* Si3N4 with an amorphous structure, one Ar atom: transition-state theory on PBE0-D3(BJ) on r2SCAN+rVV10 geometries (remark: not checked against measurements; a learned potential made the glass; uncertain by an order of magnitude or more; a real film may be far more permeable; in some cells a lower path may be missing, or the gas only turns or shifts at the saddle, or counted from a lower form of the glass) log10 of the permeability in mol/(m s Pa) (dilute gas, 25 °C, median over 5 cells) -133.3, log10 of the permeability in mol/(m s Pa) (dilute gas, 200 °C, median over 5 cells) -89.4, log10 of the permeability in mol/(m s Pa) (dilute gas, 400 °C, median over 5 cells) -67.1, log10 of the permeability in mol/(m s Pa) (dilute gas, 900 °C, median over 5 cells) -44.6
* organosilicate glass (SiCOH) with 25% of its bridges as Si-CH2-Si (Si32C16O48H32 model), one H2O molecule: transition-state theory on rev-vdW-DF2 on r2SCAN+rVV10 geometries (remark: not checked against measurements; the glass is a bond-switching model; uncertain by an order of magnitude or more; a real film may be far more permeable) log10 of the permeability in mol/(m s Pa) (dilute gas, 200 °C, median over 5 cells) -17.5, log10 of the permeability in mol/(m s Pa) (dilute gas, 400 °C, median over 5 cells) -16.6
* porous organosilicate glass (SiCOH) with two methyl groups to three Si (modelled as Si27C18O45H54), one Xe atom: transition-state theory on r2SCAN+rVV10 (remark: not checked against measurements; the glass is a bond-switching model; uncertain by an order of magnitude or more; a real film may be far more permeable; in some cells the gas only turns or shifts at the saddle, or one of the path's saddles is unconfirmed, so the barrier may be too low, or the top is approximate, as no saddle converged) log10 of the permeability in mol/(m s Pa) (dilute gas, 25 °C, median over 5 cells) -12.7, log10 of the permeability in mol/(m s Pa) (dilute gas, 200 °C, median over 5 cells) -13.0, log10 of the permeability in mol/(m s Pa) (dilute gas, 400 °C, median over 5 cells) -13.2
* amorphous Si28B24N54C8H10 cell representing SiBCN with 8 at.% H, one triplet O2 molecule, at one cell's bottleneck, in a ring of 7 Si, 4 B and 11 N atoms, centred 1.86 Å from the nearest atom of the undisturbed glass, closest contact O to H 2.14 Å: transition-state theory on r2SCAN+rVV10 (remark: not checked against measurements; the glass is a bond-switching model; the search can miss sites where the gas takes an electron or reacts; may hold only below about 10^5 Pa; for the intact gas, which may also react with the glass; uncertain by an order of magnitude or more; a real film may be far more permeable) log10 of the permeability in mol/(m s Pa) (that cell's, dilute gas, 25 °C) -28.4
* amorphous phosphosilicate with a 1:8 phosphorus-to-silicon atom ratio (represented by Si32P4O74), one Kr atom, at one cell's bottleneck, in a ring of 7 Si, 2 P and 9 O atoms, centred 1.93 Å from the nearest atom of the undisturbed glass, closest contact Kr to O 2.66 Å: transition-state theory on r2SCAN+rVV10 (remark: not checked against measurements; the glass is a bond-switching model; uncertain by an order of magnitude or more; a real film may be far more permeable) log10 of the permeability in mol/(m s Pa) (that cell's, dilute gas, 25 °C) -46.5, log10 of the permeability in mol/(m s Pa) (that cell's, dilute gas, 200 °C) -34.7, log10 of the permeability in mol/(m s Pa) (that cell's, dilute gas, 400 °C) -28.6, log10 of the permeability in mol/(m s Pa) (that cell's, dilute gas, 900 °C) -22.5
* densified glassy SiO2, one He atom, at one cell's bottleneck, in a ring of 8 Si and 8 O atoms, centred 1.91 Å from the nearest atom of the undisturbed glass, closest contact He to O 2.16 Å: transition-state theory on r2SCAN+rVV10 (remark: not checked against measurements; the glass is a bond-switching model; uncertain by an order of magnitude or more; a real film may be far more permeable) log10 of the permeability in mol/(m s Pa) (that cell's, dilute gas, 25 °C) -22.4, log10 of the permeability in mol/(m s Pa) (that cell's, dilute gas, 200 °C) -19.0, log10 of the permeability in mol/(m s Pa) (that cell's, dilute gas, 400 °C) -17.3, log10 of the permeability in mol/(m s Pa) (that cell's, dilute gas, 900 °C) -15.5
* amorphous Si40O40N18C10H14 cell representing SiOCN with 11 at.% H, one Ar atom: transition-state theory on r2SCAN on r2SCAN+rVV10 geometries (remark: not checked against measurements; the glass is a bond-switching model; uncertain by an order of magnitude or more; a real film may be far more permeable) log10 of the permeability in mol/(m s Pa) (dilute gas, 200 °C, median over 5 cells) -27.8, log10 of the permeability in mol/(m s Pa) (dilute gas, 400 °C, median over 5 cells) -23.7
* borophosphosilicate glass with three B and two P to 14 Si (modelled as Si28B6P4O75), one H2O molecule: transition-state theory on r2SCAN+rVV10 (remark: not checked against measurements; the glass is a bond-switching model; uncertain by an order of magnitude or more; a real film may be far more permeable; in some cells a lower path may be missing) log10 of the permeability in mol/(m s Pa) (dilute gas, 200 °C, median over 5 cells) -16.5, log10 of the permeability in mol/(m s Pa) (dilute gas, 400 °C, median over 5 cells) -16.2, log10 of the permeability in mol/(m s Pa) (dilute gas, 900 °C, median over 5 cells) -15.8
* hydrogenated amorphous silicon carbide (SiC:H) with 42% H (modelled as Si40C44H60), one N2 molecule, at one cell's bottleneck, in a ring of 9 Si and 9 C atoms, centred 1.45 Å from the nearest atom of the undisturbed glass, closest contact N to H 1.95 Å: transition-state theory on r2SCAN+rVV10 (remark: not checked against measurements; the glass is a bond-switching model; uncertain by an order of magnitude or more; a real film may be far more permeable) log10 of the permeability in mol/(m s Pa) (that cell's, dilute gas, 25 °C) -51.4, log10 of the permeability in mol/(m s Pa) (that cell's, dilute gas, 200 °C) -38.1, log10 of the permeability in mol/(m s Pa) (that cell's, dilute gas, 400 °C) -31.4
* GeS2 with an amorphous structure, one Ar atom: transition-state theory on rev-vdW-DF2 on r2SCAN+rVV10 geometries (remark: not checked against measurements; a learned potential made the glass; uncertain by an order of magnitude or more; a real film may be far more permeable; in some cells the top is approximate, as no saddle converged, or what the saddle joins is unconfirmed, or the barrier is only a lower bound for its path) log10 of the permeability in mol/(m s Pa) (dilute gas, 25 °C, median over 5 cells) -24.2, log10 of the permeability in mol/(m s Pa) (dilute gas, 200 °C, median over 5 cells) -20.3, log10 of the permeability in mol/(m s Pa) (dilute gas, 400 °C, median over 5 cells) -18.4
* hydrogenated amorphous silicon, with 10% H (modelled as H12Si108), one NH3 molecule, at one cell's bottleneck, in a ring of 10 Si atoms, centred 1.32 Å from the nearest atom of the undisturbed glass, closest contact H to H 1.62 Å: transition-state theory on r2SCAN+rVV10 (remark: not checked against measurements; a learned potential made the glass; for the intact gas, which may also react with the glass; a lower path may be missing; uncertain by an order of magnitude or more; a real film may be far more permeable) log10 of the permeability in mol/(m s Pa) (that cell's, dilute gas, 200 °C) -52.3, log10 of the permeability in mol/(m s Pa) (that cell's, dilute gas, 400 °C) -41.5
* organosilica glass (SiCOH) with equimolar CH3 and Si (model composition Si22C22O33H66), one CO2 molecule: transition-state theory on rev-vdW-DF2 on r2SCAN+rVV10 geometries (remark: not checked against measurements; the glass is a bond-switching model; uncertain by an order of magnitude or more; a real film may be far more permeable; in some cells a lower path may be missing, or one of the path's saddles is unconfirmed, so the barrier may be too low, or the gas only turns or shifts at the saddle) log10 of the permeability in mol/(m s Pa) (dilute gas, 25 °C, median over 5 cells) -18.1, log10 of the permeability in mol/(m s Pa) (dilute gas, 200 °C, median over 5 cells) -16.9, log10 of the permeability in mol/(m s Pa) (dilute gas, 400 °C, median over 5 cells) -16.3
* a-SiO2 with OH:Si = 1:6 (Si36O75H6 cell), one NH3 molecule: transition-state theory on r2SCAN on r2SCAN+rVV10 geometries (remark: not checked against measurements; the glass is a bond-switching model; uncertain by an order of magnitude or more; a real film may be far more permeable; in some cells what the saddle joins is unconfirmed, or the barrier is only a lower bound for its path, or a lower path may be missing, or one of the path's saddles is unconfirmed, so the barrier may be too low) log10 of the permeability in mol/(m s Pa) (dilute gas, 200 °C, median over 5 cells) -22.7, log10 of the permeability in mol/(m s Pa) (dilute gas, 400 °C, median over 5 cells) -20.6
* hydrogen-containing amorphous carbon (36 at.% H, cell formula C96H54), one NH3 molecule, at one cell's bottleneck, in a ring of 17 C atoms, centred 1.54 Å from the nearest atom of the undisturbed glass, closest contact H to H 1.67 Å: transition-state theory on r2SCAN+rVV10 (remark: not checked against measurements; the glass is a bond-switching model; may hold only below about 10^4 Pa; for the intact gas, which may also react with the glass; uncertain by an order of magnitude or more; a real film may be far more permeable) log10 of the permeability in mol/(m s Pa) (that cell's, dilute gas, 25 °C) -47.8
* amorphous Al2O3, one H2 molecule, at one cell's bottleneck, in a ring of 5 Al and 5 O atoms, centred 1.77 Å from the nearest atom of the undisturbed glass, closest contact H to O 1.76 Å: transition-state theory on r2SCAN+rVV10 (remark: not checked against measurements; a learned potential made the glass; uncertain by an order of magnitude or more; a real film may be far more permeable) log10 of the permeability in mol/(m s Pa) (that cell's, dilute gas, 25 °C) -41.6, log10 of the permeability in mol/(m s Pa) (that cell's, dilute gas, 200 °C) -31.3, log10 of the permeability in mol/(m s Pa) (that cell's, dilute gas, 400 °C) -26.1
* Nb2O5 with an amorphous structure, one Ne atom: transition-state theory on rev-vdW-DF2 on r2SCAN+rVV10 geometries (remark: not checked against measurements; a learned potential made the glass; uncertain by an order of magnitude or more; a real film may be far more permeable; in some cells the top is approximate, as no saddle converged) log10 of the permeability in mol/(m s Pa) (dilute gas, 25 °C, median over 5 cells) -30.1, log10 of the permeability in mol/(m s Pa) (dilute gas, 200 °C, median over 5 cells) -24.0, log10 of the permeability in mol/(m s Pa) (dilute gas, 400 °C, median over 5 cells) -20.9